DFT results

We ran MACE-MPA-0 (machine-learned potential) on Sr4Pd3Au5Sn2Ge6 (Fmm2, No. 42) and found that its heat of formation is -0.59 eV/atom.
We ran r2SCAN on ZrRuCo4 (F-43m, No. 216) (+1% biaxial strain in the (001) plane) and found that its net magnetization is 1.25 μ_B/atom.
We ran rVV10 on C4H6N6O3 (C2/c, No. 15) (+1.2% biaxial strain in the (001) plane) and found that its E_strained − E_unstrained is 0.351 meV per atom and its ⟨σ_∥⟩ (tension positive) is 0.508 GPa.
We ran r2SCAN on Hf2ReCo3 (P63/mmc, No. 194) and found that its calculated density is 14.13 g/cm³, its average nearest-neighbor distance ⟨d_NN⟩ is 2.576 angstrom, its unit-cell edge length a is 4.939 angstrom, its lattice parameter c is 8.008 angstrom and its ⟨d⟩ from the Re site to its 6 NNs is 2.478 angstrom.
We ran DD-r²SCANH on TlAgPtF6 (P312, No. 149) and found that its computed electronic band gap is 5.02 eV.
We ran HSE06 on PtIn3 (I4/mmm) and found that its heat of formation is -0.11 eV/atom.
We ran r2SCAN on KO2I (C2/c, No. 15) (remark: without LO-TO splitting) and found that its highest Γ-point phonon frequency is 703 cm^-1.
When Ag2ZnSiSe2Te2 (C2, No. 5) (-1% uniaxial strain along [100]) is calculated with r2SCAN, the cell volume per atom is 26.8 Å^3/atom.